{"formula": "CsTl2CaCl5", "sg": "Immm", "xc": "r2SCAN+rVV10", "EFG tensor eigenvalue V_zz for Ca [×10²¹ V/m²]": 0.75, "EFG asymmetry parameter η at the Ca site": 0.74, "modulus of the calcium nuclear quadrupole coupling e²Qq/h [MHz]": 0.738, "position of the highest-frequency peak in the calcium NQR spectrum [MHz]": 0.149}
{"formula": "La8AsP3S4", "sg": "R-3m", "xc": "r2SCAN+rVV10", "EFG tensor eigenvalue V_zz for As [×10²¹ V/m²]": 1.13, "EFG asymmetry parameter η at the As site": 0.00, "modulus of the arsenic nuclear quadrupole coupling e²Qq/h [MHz]": 8.46, "position of the highest-frequency peak in the arsenic NQR spectrum [MHz]": 4.23, "EFG tensor eigenvalue V_zz for P [×10²¹ V/m²]": 0.48, "EFG asymmetry parameter η at the P site": 0.01}
{"formula": "Ag1 F8 Ga1 Sr2", "sg": "C2/m", "xc": "r2SCAN", "EFG tensor eigenvalue V_zz for Ga [×10²¹ V/m²]": -1.50, "EFG asymmetry parameter η at the Ga site": 0.99, "modulus of the gallium nuclear quadrupole coupling e²Qq/h [MHz]": 6.20, "position of the highest-frequency peak in the gallium NQR spectrum [MHz]": 3.57}
{"formula": "Ac3 Na4 Np1 S8", "sg": "R-3m", "xc": "r2SCAN+rVV10", "EFG tensor eigenvalue V_zz for Ac [×10²¹ V/m²]": 13.2, "EFG asymmetry parameter η at the Ac site": 0.34}
{"formula": "Cu1 Si3 Y2", "sg": "Imm2", "xc": "r2SCAN", "EFG tensor eigenvalue V_zz for Cu [×10²¹ V/m²]": -1.12, "EFG asymmetry parameter η at the Cu site": 0.25, "modulus of the copper nuclear quadrupole coupling e²Qq/h [MHz]": 5.98, "position of the highest-frequency peak in the copper NQR spectrum [MHz]": 3.02}
{"formula": "Ga1 Rh4 Zn2 Zr1", "sg": "P4/mmm", "xc": "r2SCAN", "EFG tensor eigenvalue V_zz for Zr [×10²¹ V/m²]": 0.95, "EFG asymmetry parameter η at the Zr site": 0.00, "modulus of the zirconium nuclear quadrupole coupling e²Qq/h [MHz]": 4.04, "position of the highest-frequency peak in the zirconium NQR spectrum [MHz]": 1.21, "EFG tensor eigenvalue V_zz for Rh [×10²¹ V/m²]": -2.41, "EFG asymmetry parameter η at the Rh site": 0.10}
{"formula": "Ag1 Cl6 In1 Mn1", "sg": "P4_2nm", "xc": "r2SCAN+U", "EFG tensor eigenvalue V_zz for In [×10²¹ V/m²]": 2.80, "EFG asymmetry parameter η at the In site": 0.91, "modulus of the indium nuclear quadrupole coupling e²Qq/h [MHz]": 52.3, "position of the highest-frequency peak in the indium NQR spectrum [MHz]": 8.10}
{"formula": "SrCaLa2Ni", "sg": "P4/mmm", "xc": "r2SCAN", "EFG tensor eigenvalue V_zz for Ni [×10²¹ V/m²]": -11.0, "EFG asymmetry parameter η at the Ni site": 0.00, "modulus of the nickel nuclear quadrupole coupling e²Qq/h [MHz]": 42.9, "position of the highest-frequency peak in the nickel NQR spectrum [MHz]": 21.4}
{"formula": "La1 Np2 S6 Tl3", "sg": "C2/m", "xc": "r2SCAN+rVV10", "EFG tensor eigenvalue V_zz for La [×10²¹ V/m²]": 6.62, "EFG asymmetry parameter η at the La site": 0.12, "modulus of the lanthanum nuclear quadrupole coupling e²Qq/h [MHz]": 33.0, "position of the highest-frequency peak in the lanthanum NQR spectrum [MHz]": 7.06}
{"formula": "Ag2 Sb1 Sc1", "sg": "P4/mmm", "xc": "r2SCAN", "EFG tensor eigenvalue V_zz for Sc [×10²¹ V/m²]": 0.85, "EFG asymmetry parameter η at the Sc site": 0.00, "modulus of the scandium nuclear quadrupole coupling e²Qq/h [MHz]": 4.53, "position of the highest-frequency peak in the scandium NQR spectrum [MHz]": 0.971, "EFG tensor eigenvalue V_zz for Ag [×10²¹ V/m²]": -5.02, "EFG asymmetry parameter η at the Ag site": 0.02}
{"formula": "B4 Mn1 Ta1 W2", "sg": "Pmm2", "xc": "r2SCAN", "EFG tensor eigenvalue V_zz for Ta [×10²¹ V/m²]": -6.00, "EFG asymmetry parameter η at the Ta site": 0.26, "modulus of the tantalum nuclear quadrupole coupling e²Qq/h [MHz]": 460, "position of the highest-frequency peak in the tantalum NQR spectrum [MHz]": 97.9, "EFG tensor eigenvalue V_zz for Mn [×10²¹ V/m²]": -1.69, "EFG asymmetry parameter η at the Mn site": 0.81}
{"formula": "Sc2 Se1 Si1", "sg": "P4/mmm", "xc": "r2SCAN", "EFG tensor eigenvalue V_zz for Si [×10²¹ V/m²]": -0.60, "EFG asymmetry parameter η at the Si site": 0.00, "EFG tensor eigenvalue V_zz for Se [×10²¹ V/m²]": -3.27, "EFG asymmetry parameter η at the Se site": 0.00}